First-principles data

r2SCAN+rVV10 gives FE ZrO$_2$(111) (Pca2_1) between (111)-oriented nickel plates with no voltage across them (6 cation planes thick, fcc Ni strained to fit the film, abrupt single-domain model, polarization counted from cubic fluorite, at the interface that the polarization points away from) (remark: not checked against measurements) an areal number density of film O to electrode Ni contacts of 13.1 per nm², a d$_{min}$(O_film–Ni_electrode) of 1.93 angstrom, an average O(film)–Ni(electrode) contact distance of 2.03 angstrom, an areal number density of film Zr to electrode Ni contacts of 28.4 per nm², a d$_{min}$(Zr_film–Ni_electrode) of 2.86 angstrom and an average Zr(film)–Ni(electrode) contact distance of 3.14 angstrom.
r2SCAN+rVV10 gives the Ni/o-Hf$_{0.5}$Zr$_{0.5}$O$_2$/Ni stack in short circuit ((001)-oriented Pca2_1 film, (110)-oriented metal) (8 cation planes thick, ordered alloy, fcc Ni strained to fit the film, abrupt single-domain model, polarization counted from cubic fluorite, at the interface that the polarization points away from) (remark: not checked against measurements) an areal number density of film O to electrode Ni contacts of 15.1 per nm², a d$_{min}$(O_film–Ni_electrode) of 1.90 angstrom, an average O(film)–Ni(electrode) contact distance of 1.97 angstrom, an areal number density of film Zr to electrode Ni contacts of 7.6 per nm², a d$_{min}$(Zr_film–Ni_electrode) of 2.75 angstrom and an average Zr(film)–Ni(electrode) contact distance of 3.16 angstrom.
r2SCAN+rVV10 predicts that a shorted capacitor of polar (Pca21) HfO2 (001) between Ni-ended NiSi2(001) electrodes (8 cation planes thick, fluorite-type NiSi2 strained to fit the film, abrupt single-domain model, polarization counted from cubic fluorite, at the interface that the polarization points away from) (remark: not checked against measurements; the electrode is strained by up to 6.7%) has an areal number density of film O to electrode Ni contacts of 7.6 per nm², a d$_{min}$(O_film–Ni_electrode) of 1.85 angstrom, an average O(film)–Ni(electrode) contact distance of 1.86 angstrom, an areal number density of film Hf to electrode Ni contacts of 7.6 per nm², a d$_{min}$(Hf_film–Ni_electrode) of 3.24 angstrom and an average Hf(film)–Ni(electrode) contact distance of 3.24 angstrom.